Relaxed structures from a DFT study of a Si vacancy near the interface of pseudomorphic Si0.5Ge0.5 on Si(001)

They can include metastable forms and reference structures, such as a clean host or a free molecule. Learned potentials proposed many of the starting structures, and made any amorphous part.

A periodic cell (Ge60Si179, charge -1, net moment 1 μB), relaxed in HSE06:
239
Lattice="12.174 0 0 0 12.174 0 0 0 33.1968" pbc="T T T"
Si 6.642 4.242 0.63
Ge 10.312 5.471 0.626
Ge 7.881 0.579 0.657
Si 11.581 1.809 0.651
Si 3.031 3.014 0.706
Ge 1.817 6.665 0.693
Si 5.441 7.961 0.662
Ge 9.088 9.156 0.663
Ge 0.613 10.303 0.677
Si 4.247 11.563 0.704
Ge 6.054 6.096 2.018
Ge 0.018 0.016 2.094
Si 3.642 1.202 2.091
Ge 7.234 2.442 2.081
Ge 10.98 3.628 2.067
Si 2.402 4.81 2.089
Ge 9.768 7.315 2.101
Si 1.216 8.492 2.107
Si 4.881 9.759 2.078
Si 8.462 10.953 2.102
Si 1.857 0.613 3.501
Si 5.433 1.785 3.501
Ge 9.115 3.036 3.498
Si 0.612 4.256 3.498
Ge 4.218 5.471 3.483
Ge 7.882 6.721 3.501
Si 11.623 7.875 3.498
Ge 3.046 9.148 3.496
Si 6.67 10.358 3.495
Ge 10.305 11.552 3.487
Ge 1.218 2.43 4.93
Ge 4.858 3.616 4.931
Ge 8.491 4.869 4.949
Si 0.019 6.064 4.872
Si 3.643 7.304 4.89
Si 7.278 8.558 4.88
Ge 10.988 9.699 4.892
Si 2.465 11.007 4.895
Si 6.077 12.17 4.888
Ge 9.719 1.21 4.978
Si 7.845 0.617 6.32
Si 6.684 4.217 6.347
Ge 10.391 5.476 6.338
Ge 1.84 6.66 6.304
Ge 5.471 7.903 6.284
Ge 9.117 9.086 6.312
Ge 0.642 10.423 6.327
Si 4.266 11.6 6.271
Si 11.573 1.815 6.368
Si 3.033 3.058 6.359
Ge 3.662 1.22 7.744
Si 7.266 2.416 7.714
Si 10.997 3.627 7.723
Si 2.469 4.853 7.747
Ge 1.207 8.528 7.734
Ge 4.858 9.783 7.698
Ge 8.555 10.99 7.718
Si 0.013 0.044 7.784
Ge 6.088 6.053 7.752
Si 9.723 7.279 7.755
Ge 9.135 3.018 9.08
Si 7.929 6.698 9.128
Si 10.388 11.552 9.142
Si 1.827 0.626 9.165
Si 5.492 1.871 9.15
Ge 0.638 4.241 9.162
Si 4.253 5.446 9.155
Ge 11.532 7.906 9.184
Ge 3.042 9.158 9.183
Ge 6.708 10.376 9.155
Si 4.848 3.647 10.546
Ge 8.53 4.876 10.525
Si 2.417 11.008 10.545
Ge 6.125 0.073 10.588
Ge 9.753 1.188 10.56
Si 1.283 2.421 10.584
Si 0.05 6.082 10.57
Ge 3.677 7.269 10.59
Ge 7.33 8.506 10.574
Si 10.928 9.762 10.56
Ge 0.601 10.374 11.948
Si 7.955 0.63 12.028
Ge 11.621 1.813 11.986
Si 3.072 3.054 11.975
Ge 6.684 4.228 11.971
Ge 10.388 5.5 11.96
Si 1.838 6.642 11.979
Si 5.511 7.891 11.984
Si 9.143 9.199 11.974
Ge 4.232 11.613 11.967
Si 3.674 1.269 13.378
Si 7.358 2.434 13.403
Ge 10.982 3.665 13.431
Si 2.458 4.856 13.381
Ge 6.082 6.087 13.435
Ge 9.715 7.355 13.382
Ge 1.242 8.493 13.355
Ge 4.915 9.738 13.361
Si 8.589 10.996 13.382
Si 0.009 12.162 13.408
Ge 1.853 0.627 14.771
Ge 5.512 1.839 14.81
Si 9.125 3.079 14.81
Si 0.664 4.285 14.785
Si 4.235 5.461 14.818
Si 7.935 6.678 14.818
Ge 11.567 7.961 14.826
Ge 3.09 9.085 14.815
Ge 6.766 10.389 14.799
Si 10.386 11.576 14.79
Si 6.127 0.012 16.238
Ge 9.763 1.242 16.203
Ge 1.25 2.481 16.224
Si 4.891 3.685 16.207
Si 8.548 4.884 16.202
Ge 0.045 6.085 16.221
Si 3.685 7.26 16.224
Ge 7.354 8.507 16.231
Si 10.977 9.802 16.219
Ge 2.476 10.96 16.231
Si 7.938 0.606 17.617
Si 11.593 1.864 17.631
Si 3.106 3.07 17.61
Si 6.718 4.289 17.565
Si 10.36 5.479 17.598
Si 1.88 6.715 17.618
Si 5.486 7.905 17.6
Si 9.199 9.154 17.615
Si 0.615 10.366 17.606
Si 4.324 11.579 17.612
Si 7.332 2.463 18.936
Si 0.029 0.02 18.966
Si 3.692 1.23 18.962
Si 10.998 3.698 18.995
Si 2.48 4.889 18.975
Si 6.119 6.097 18.963
Si 9.807 7.321 18.97
Si 1.254 8.543 18.967
Si 4.902 9.739 18.965
Si 8.581 10.961 18.992
Si 1.856 0.618 20.318
Si 5.516 1.848 20.31
Si 9.154 3.066 20.31
Si 4.293 5.502 20.337
Si 7.959 6.712 20.303
Si 3.075 9.152 20.337
Si 6.736 10.345 20.323
Si 0.662 4.333 20.369
Si 11.63 7.927 20.359
Si 10.421 11.556 20.369
Si 6.114 0.01 21.663
Si 9.757 1.234 21.661
Si 1.24 2.453 21.66
Si 4.902 3.667 21.675
Si 8.57 4.897 21.674
Si 3.678 7.325 21.708
Si 7.367 8.528 21.681
Si 2.445 10.969 21.701
Si 0.12 6.179 21.789
Si 11.091 9.74 21.767
Si 7.935 0.615 23.017
Si 11.574 1.852 23.008
Si 3.062 3.054 23.013
Si 6.735 4.279 23.023
Si 10.406 5.515 23.035
Si 5.526 7.919 23.027
Si 9.199 9.139 23.034
Si 4.28 11.578 23.022
Si 1.934 6.872 23.241
Si 0.764 10.292 23.22
Si 4.879 9.737 24.348
Si 0 0.03 24.357
Si 3.641 1.224 24.373
Si 7.317 2.438 24.371
Si 10.977 3.669 24.379
Si 2.476 4.88 24.372
Si 6.128 6.093 24.39
Si 9.86 7.346 24.407
Si 8.537 10.959 24.367
Si 1.696 8.726 24.952
Si 1.8 0.628 25.728
Si 5.479 1.814 25.713
Si 9.141 3.046 25.725
Si 0.628 4.288 25.728
Si 4.286 5.464 25.745
Si 7.979 6.714 25.726
Si 6.692 10.335 25.703
Si 10.354 11.569 25.728
Si 11.712 7.976 25.787
Si 3.453 7.395 26.779
Si 2.286 10.751 26.756
Si 9.718 1.21 27.081
Si 1.202 2.454 27.078
Si 4.871 3.626 27.077
Si 8.515 4.864 27.082
Si 12.161 6.088 27.11
Si 7.258 8.507 27.066
Si 10.911 9.741 27.11
Si 6.043 12.139 27.053
Si 4.122 11.438 28.239
Si 5.312 7.903 28.259
Si 7.868 0.594 28.418
Si 11.551 1.824 28.432
Si 3.033 3.031 28.426
Si 6.681 4.248 28.43
Si 10.329 5.466 28.444
Si 1.851 6.69 28.386
Si 9.07 9.123 28.437
Si 0.603 10.357 28.382
Si 3.603 1.124 29.683
Si 6.003 6.111 29.697
Si 1.204 8.52 29.737
Si 4.81 9.707 29.686
Si 7.276 2.414 29.787
Si 10.94 3.64 29.797
Si 2.431 4.87 29.772
Si 9.7 7.298 29.784
Si 8.485 10.957 29.788
Si 0.001 12.164 29.771
Si 1.824 0.59 31.134
Si 5.414 1.775 31.089
Si 9.106 3.022 31.142
Si 0.61 4.249 31.132
Si 4.245 5.472 31.136
Si 7.834 6.697 31.093
Si 11.551 7.915 31.106
Si 3.025 9.121 31.108
Si 6.623 10.331 31.087
Si 10.337 11.564 31.118
Si 9.753 1.207 32.497
Si 1.229 2.424 32.5
Si 4.819 3.614 32.477
Si 8.441 4.857 32.455
Si 12.163 6.088 32.454
Si 3.649 7.313 32.486
Si 7.239 8.519 32.464
Si 10.941 9.738 32.466
Si 2.459 10.942 32.494
Si 6.022 12.143 32.469

A periodic cell (Ge120Si359, charge +2), relaxed in HSE06:
479
Lattice="12.174 12.174 0 -12.174 12.174 0 0 0 33.1968" pbc="T T T"
Si -0.584 1.819 0.676
Ge -1.835 5.476 0.664
Ge 1.832 6.67 0.716
Si -6.711 7.969 0.692
Si 5.463 7.968 0.687
Ge -3.061 9.165 0.701
Ge 9.114 9.164 0.707
Ge 0.626 10.311 0.701
Si -7.907 11.575 0.73
Si 4.27 11.571 0.724
Ge -4.267 12.775 0.687
Ge 7.907 12.771 0.694
Si -0.585 13.992 0.676
Si -9.13 15.196 0.733
Si 3.042 15.195 0.734
Si -5.504 16.438 0.666
Si 6.67 16.442 0.673
Ge -1.832 17.645 0.671
Ge 1.832 18.843 0.722
Ge 0.626 22.487 0.706
Ge 6.071 6.11 2.048
Ge 0.023 0.024 2.116
Ge -1.182 3.631 2.098
Si 2.412 4.816 2.111
Ge -6.103 6.112 2.054
Ge -2.391 7.32 2.131
Si 1.227 8.497 2.124
Si -7.282 9.766 2.098
Si 4.893 9.765 2.095
Si -3.698 10.965 2.123
Si 8.476 10.964 2.13
Ge 0.024 12.195 2.112
Si -8.523 13.383 2.113
Si 3.653 13.38 2.11
Ge -4.928 14.629 2.108
Ge 7.246 14.629 2.111
Ge -1.179 15.801 2.101
Si 2.412 16.987 2.115
Ge -2.39 19.492 2.134
Si 1.227 20.671 2.128
Si 0.624 4.26 3.519
Ge 4.227 5.476 3.499
Ge -4.278 6.732 3.529
Si -0.538 7.88 3.519
Ge -9.118 9.153 3.511
Ge 3.056 9.152 3.508
Si -5.494 10.367 3.51
Si 6.678 10.365 3.512
Ge -1.859 11.557 3.509
Ge 10.315 11.558 3.512
Si -10.31 12.792 3.516
Si 1.864 12.789 3.513
Si -6.733 13.966 3.518
Si 5.441 13.965 3.519
Ge -3.05 15.217 3.523
Ge 9.124 15.218 3.524
Si 0.625 16.431 3.523
Ge 4.227 17.65 3.502
Ge -4.28 18.904 3.527
Si -0.538 20.053 3.522
Ge 1.221 2.431 4.944
Si 0.023 6.066 4.886
Si 3.645 7.307 4.899
Si -4.891 8.568 4.895
Si 7.281 8.566 4.895
Ge -1.182 9.701 4.906
Si -9.708 11.009 4.905
Si 2.466 11.007 4.904
Si -6.096 12.174 4.899
Si 6.077 12.173 4.899
Ge 1.223 14.601 4.944
Ge -7.315 15.794 4.943
Ge 4.859 15.793 4.945
Si 0.023 18.239 4.888
Si 3.645 19.481 4.901
Ge -1.182 21.875 4.908
Ge -3.68 4.876 4.967
Ge -2.453 13.386 4.993
Ge 9.721 13.388 4.995
Ge -3.681 17.048 4.967
Ge -1.779 5.479 6.348
Ge 1.842 6.662 6.312
Ge -6.701 7.906 6.29
Ge 5.471 7.905 6.29
Ge -3.055 9.091 6.323
Ge 0.644 10.424 6.335
Si -7.909 11.601 6.277
Si 4.264 11.6 6.277
Si -4.33 12.792 6.329
Si 7.843 12.792 6.329
Ge -1.78 17.652 6.348
Ge 1.843 18.835 6.313
Ge -3.056 21.264 6.323
Ge 0.644 22.598 6.336
Si -0.6 1.817 6.377
Si 3.034 3.059 6.367
Si -0.6 13.989 6.376
Si 3.034 15.231 6.367
Si -5.492 16.393 6.356
Si 6.683 16.393 6.356
Si -1.182 3.627 7.726
Si 2.463 4.852 7.748
Ge 1.201 8.526 7.737
Ge -7.323 9.782 7.699
Ge 4.849 9.781 7.699
Ge -3.625 10.99 7.722
Ge 8.547 10.99 7.723
Ge -8.519 13.392 7.745
Ge 3.656 13.391 7.745
Si -4.916 14.589 7.717
Si 7.258 14.589 7.717
Si -1.182 15.8 7.725
Si 2.463 17.025 7.748
Ge 1.201 20.7 7.736
Si 0.006 0.043 7.787
Si -2.455 7.28 7.758
Si 0.007 12.216 7.786
Ge -6.094 18.226 7.753
Ge 6.081 18.227 7.753
Si -2.457 19.453 7.758
Si -4.253 6.695 9.124
Si -1.793 11.55 9.141
Si 10.38 11.55 9.14
Si -6.691 14.043 9.147
Si 5.483 14.042 9.147
Ge -3.047 15.189 9.076
Ge 9.127 15.19 9.076
Si -4.254 18.868 9.124
Ge 0.629 4.24 9.159
Si 4.244 5.444 9.153
Ge -0.649 7.905 9.183
Ge -9.14 9.155 9.179
Ge 3.033 9.155 9.181
Ge -5.475 10.372 9.15
Ge 6.697 10.371 9.151
Si -10.356 12.798 9.162
Si 1.818 12.797 9.162
Ge 0.63 16.412 9.159
Si 4.245 17.617 9.152
Ge -0.65 20.078 9.181
Ge -3.658 4.87 10.516
Si -9.773 11.003 10.534
Si 2.401 11.003 10.537
Si -7.342 15.816 10.537
Si 4.833 15.816 10.537
Ge -3.66 17.044 10.515
Si 1.266 2.418 10.574
Si 0.037 6.078 10.563
Ge 3.66 7.264 10.583
Ge -4.859 8.5 10.565
Ge 7.312 8.498 10.565
Si -1.261 9.756 10.554
Ge -6.065 12.241 10.576
Ge 6.108 12.241 10.578
Ge -2.437 13.357 10.551
Ge 9.736 13.358 10.551
Si 1.268 14.591 10.575
Si 0.037 18.252 10.561
Ge 3.661 19.439 10.58
Si -1.262 21.93 10.552
Ge -1.802 5.494 11.947
Ge 0.584 10.367 11.937
Ge -7.96 11.607 11.95
Ge -1.803 17.667 11.944
Ge 0.584 22.541 11.934
Ge -0.572 1.808 11.971
Si 3.052 3.051 11.96
Si 1.822 6.636 11.97
Si -6.681 7.883 11.968
Si 5.491 7.882 11.972
Si -3.049 9.189 11.961
Si 9.123 9.188 11.958
Ge 4.214 11.607 11.953
Si -4.237 12.796 12.012
Si 7.936 12.796 12.012
Ge -0.57 13.981 11.97
Si 3.055 15.224 11.961
Ge -5.507 16.395 11.955
Ge 6.667 16.395 11.955
Si 1.823 18.809 11.966
Ge 1.218 8.485 13.339
Ge -7.285 9.73 13.336
Ge 4.886 9.729 13.34
Ge 1.218 20.659 13.335
Ge -1.216 3.656 13.414
Si 2.435 4.847 13.366
Ge 6.056 6.075 13.416
Ge -2.482 7.344 13.364
Si -3.611 10.986 13.36
Si 8.56 10.984 13.357
Si -0.016 12.155 13.389
Si -8.526 13.436 13.352
Si 3.65 13.436 13.358
Si -4.839 14.599 13.379
Si 7.334 14.599 13.381
Ge -1.215 15.83 13.408
Si 2.436 17.022 13.363
Ge 6.059 18.251 13.412
Ge -2.485 19.518 13.361
Si -0.017 24.328 13.386
Ge -10.346 12.792 14.741
Ge 1.828 12.792 14.746
Si 0.638 4.274 14.764
Si 4.21 5.448 14.8
Si -4.266 6.663 14.792
Ge -0.632 7.95 14.805
Ge 3.064 9.075 14.794
Ge -5.439 10.38 14.769
Ge 6.735 10.382 14.77
Si -1.815 11.562 14.764
Si 10.355 11.56 14.757
Ge -6.692 14.007 14.777
Ge 5.486 14.006 14.784
Si -3.073 15.24 14.78
Si 9.097 15.24 14.786
Si 0.639 16.449 14.759
Si 4.214 17.625 14.794
Si -4.266 18.839 14.792
Ge -0.633 20.124 14.799
Ge 3.065 21.249 14.788
Ge 1.222 2.464 16.195
Si -3.662 4.867 16.174
Ge 0.012 6.07 16.196
Si 3.654 7.248 16.2
Ge -4.854 8.495 16.192
Ge 7.313 8.496 16.192
Si -1.229 9.79 16.192
Ge -9.728 10.95 16.197
Ge 2.443 10.952 16.203
Si -6.088 12.18 16.195
Si 6.088 12.177 16.205
Ge -2.447 13.4 16.166
Ge 9.724 13.392 16.163
Ge 1.22 14.645 16.195
Si -7.311 15.841 16.183
Si 4.865 15.849 16.182
Si -3.661 17.039 16.166
Ge 0.009 18.245 16.189
Si 3.657 19.423 16.194
Si -1.233 21.963 16.186
Si -5.483 16.445 17.537
Si 6.686 16.446 17.547
Si -0.619 1.832 17.579
Si -1.852 5.455 17.562
Si 1.847 6.696 17.589
Si -6.717 7.89 17.565
Si 5.454 7.894 17.568
Si -3.016 9.141 17.573
Si 0.582 10.357 17.576
Si -7.884 11.569 17.575
Si 4.289 11.572 17.58
Si -4.284 12.776 17.567
Si 7.897 12.775 17.578
Si -0.614 14.015 17.587
Si -9.1 15.224 17.583
Si 3.079 15.232 17.576
Si -1.853 17.632 17.557
Si 1.848 18.872 17.578
Si -3.019 21.318 17.57
Si 0.581 22.529 17.564
Si -1.229 3.647 18.936
Si 2.447 4.866 18.941
Si -6.09 6.089 18.936
Si -2.423 7.299 18.916
Si 1.212 8.527 18.926
Si -7.295 9.732 18.916
Si 4.867 9.732 18.924
Si 8.522 10.948 18.94
Si -3.654 10.957 18.925
Si -0.007 12.186 18.933
Si 12.171 12.174 18.932
Si -8.508 13.383 18.938
Si 3.661 13.4 18.931
Si -4.878 14.618 18.907
Si 7.297 14.617 18.916
Si -1.233 15.839 18.945
Si 2.443 17.051 18.94
Si -6.088 18.255 18.923
Si -2.435 19.473 18.909
Si 1.213 20.702 18.913
Si 0.607 4.258 20.283
Si 4.268 5.48 20.296
Si -4.253 6.694 20.279
Si -0.605 7.901 20.287
Si -9.133 9.138 20.264
Si 3.038 9.141 20.285
Si -5.475 10.337 20.283
Si 6.691 10.343 20.287
Si -1.832 11.568 20.288
Si 10.357 11.573 20.3
Si -10.358 12.782 20.292
Si 1.828 12.79 20.282
Si -6.689 14.009 20.289
Si 5.48 14.009 20.289
Si -3.058 15.214 20.287
Si 9.121 15.214 20.287
Si 0.62 16.441 20.295
Si 4.254 17.648 20.307
Si -4.261 18.874 20.275
Si -0.607 20.077 20.266
Si 1.221 2.432 21.649
Si -3.649 4.868 21.644
Si 0.007 6.08 21.649
Si 3.651 7.312 21.642
Si -4.857 8.518 21.639
Si 7.296 8.518 21.64
Si -1.219 9.735 21.638
Si 2.43 10.966 21.646
Si -6.077 12.174 21.632
Si 6.083 12.177 21.642
Si -2.444 13.39 21.645
Si 1.21 14.614 21.649
Si -3.662 17.045 21.635
Si -9.717 10.934 21.658
Si 9.731 13.387 21.655
Si -7.3 15.83 21.651
Si 4.873 15.833 21.66
Si -0.016 18.288 21.665
Si 3.654 19.519 21.657
Si -1.221 21.873 21.654
Si -0.605 1.813 22.994
Si 3.046 3.051 23.004
Si -1.819 5.464 23.002
Si 1.83 6.699 23.004
Si -6.678 7.907 23.001
Si 5.474 7.922 23.003
Si -3.037 9.12 23.004
Si 9.114 9.136 23.003
Si 0.603 10.348 23
Si -7.902 11.583 22.999
Si 4.254 11.581 23
Si -4.263 12.777 23.006
Si 7.904 12.782 23.007
Si -0.617 13.995 23.003
Si 3.034 15.234 22.996
Si -5.476 16.439 23.008
Si 6.704 16.435 23.009
Si -1.835 17.636 23.001
Si 1.839 18.853 22.989
Si 0.597 22.553 22.98
Si -7.326 9.733 24.327
Si -2.415 19.484 24.332
Si -1.209 3.64 24.371
Si 2.443 4.877 24.363
Si -6.08 6.084 24.366
Si 6.098 6.098 24.358
Si -2.427 7.293 24.363
Si 1.215 8.524 24.36
Si 4.863 9.751 24.359
Si -3.666 10.944 24.356
Si 8.512 10.959 24.365
Si -0.013 12.169 24.361
Si -8.519 13.401 24.36
Si 3.641 13.406 24.368
Si -4.869 14.608 24.36
Si 7.305 14.608 24.367
Si -1.222 15.818 24.363
Si 2.428 17.066 24.394
Si 0.003 24.33 24.395
Si -3.041 3.042 25.724
Si 0.615 4.27 25.722
Si 4.272 5.483 25.723
Si -4.254 6.689 25.723
Si -0.608 7.913 25.723
Si -9.119 9.135 25.723
Si 3.04 9.134 25.716
Si -5.496 10.338 25.728
Si 6.687 10.351 25.72
Si -1.841 11.559 25.724
Si 10.329 11.576 25.726
Si -10.342 12.803 25.72
Si 1.816 12.782 25.718
Si -6.694 14.005 25.719
Si 5.476 14 25.72
Si -3.045 15.21 25.723
Si 0.6 16.423 25.723
Si 4.275 17.64 25.724
Si -4.246 18.875 25.733
Si -0.639 20.081 25.747
Si 1.218 2.45 27.085
Si -3.65 4.865 27.085
Si 0.001 6.092 27.085
Si 3.651 7.308 27.073
Si -4.876 8.514 27.074
Si 7.306 8.526 27.075
Si -1.224 9.737 27.081
Si -9.776 10.956 27.055
Si 2.432 10.959 27.074
Si -6.096 12.173 27.069
Si 6.082 12.175 27.079
Si -2.439 13.385 27.083
Si 9.737 13.4 27.094
Si 1.218 14.604 27.085
Si -7.299 15.829 27.078
Si 4.873 15.815 27.088
Si -3.647 17.039 27.076
Si 0.034 18.263 27.07
Si 3.617 19.458 27.057
Si -1.194 21.939 27.072
Si -0.603 1.832 28.443
Si 3.049 3.051 28.438
Si -1.825 5.478 28.442
Si 1.829 6.702 28.44
Si -6.708 7.919 28.42
Si 5.476 7.907 28.432
Si -3.052 9.132 28.441
Si 0.608 10.353 28.433
Si -7.914 11.549 28.421
Si 4.256 11.566 28.434
Si -4.27 12.778 28.438
Si 7.905 12.784 28.439
Si -0.609 13.997 28.439
Si 3.043 15.216 28.442
Si -5.476 16.432 28.442
Si 6.698 16.427 28.443
Si -1.831 17.665 28.432
Si -3.044 21.294 28.433
Si 1.827 18.873 28.461
Si 0.611 22.53 28.454
Si 0.011 0.014 29.807
Si -1.214 3.654 29.804
Si 2.441 4.877 29.798
Si 6.082 6.084 29.794
Si -2.448 7.302 29.796
Si 1.218 8.533 29.794
Si -7.316 9.731 29.784
Si 4.869 9.735 29.782
Si -3.66 10.959 29.799
Si 8.529 10.964 29.792
Si 0.011 12.176 29.799
Si -8.534 13.385 29.783
Si 3.65 13.389 29.799
Si -4.876 14.601 29.8
Si 7.298 14.602 29.81
Si -1.205 15.829 29.79
Si 2.442 17.039 29.806
Si 6.065 18.253 29.785
Si -2.437 19.48 29.798
Si 1.218 20.706 29.807
Si -4.284 6.701 31.148
Si -0.615 7.92 31.141
Si -5.493 10.348 31.148
Si 6.689 10.343 31.142
Si -1.821 11.573 31.145
Si -3.043 15.216 31.146
Si 0.622 4.256 31.156
Si 4.261 5.48 31.168
Si -9.126 9.133 31.164
Si 3.05 9.133 31.153
Si 10.355 11.575 31.151
Si -10.335 12.781 31.173
Si 1.836 12.778 31.17
Si -6.711 13.994 31.155
Si 5.464 14 31.167
Si 9.131 15.212 31.157
Si 0.619 16.427 31.159
Si 4.259 17.653 31.174
Si -4.276 18.87 31.156
Si -0.613 20.094 31.153
Si 1.238 2.438 32.531
Si -3.697 4.857 32.496
Si 0.004 6.093 32.481
Si 3.669 7.319 32.518
Si -4.901 8.523 32.508
Si 7.28 8.524 32.508
Si -1.221 9.747 32.493
Si -9.7 10.96 32.531
Si 2.475 10.956 32.525
Si -6.122 12.163 32.509
Si 6.06 12.161 32.508
Si -2.405 13.398 32.509
Si 9.766 13.398 32.519
Si 1.237 14.606 32.532
Si -7.332 15.817 32.528
Si 4.845 15.819 32.538
Si -3.688 17.028 32.498
Si 0.005 18.263 32.487
Si 3.668 19.491 32.524
Si -1.219 21.923 32.499
